Simulation summary

Calculations on sodium sulfate-III with HSE06 yield a computed least direct gap of 7.21 eV, a density of 2.67 g/cm³ and an energy above competing phases of 5 meV/atom. In the lab, it shows a density of 2.697 g/cm³ (III, 298 K).
With r2SCAN, we obtain for Li7Ni2Rh5B4 (#65) a formation energy of -0.39 eV/atom.